Computed values

* zirconium trisulphide (P2_1/m, monoclinic), substitutional La impurity at the Zr site, sublattice concentration 1/8: BEEF-vdW total magnetization of the cell 0.999 Bohr magnetons, max. atomic spin moment ms 0.070 Bohr magnetons
* ordered TlBr0.6I0.4 (C2/m, monoclinic), neutral Br vacancy (6-fold site), 30 atoms/cell: DFT (PBEsol) (remark: doubtful: the moment doesn't fit the electron count, so bands are partly filled on this k-mesh) total magnetization of the cell 0.748 Bohr magnetons, max. atomic spin moment ms 0.029 Bohr magnetons
* Sr2MnZnO2S2 (Cm), neutral Zn vacancy, 32-atom cell: DFT (PBEsol) total magnetization of the cell 0.000 Bohr magnetons, max. atomic spin moment ms 3.461 Bohr magnetons
* Bi2SrO4 (C2/m, monoclinic), substitutional Mg impurity at the Bi site (site 2 of 2), sublattice concentration 1/8: r2SCAN+D3(BJ) total magnetization of the cell 1 Bohr magnetons, max. atomic spin moment ms 0.787 Bohr magnetons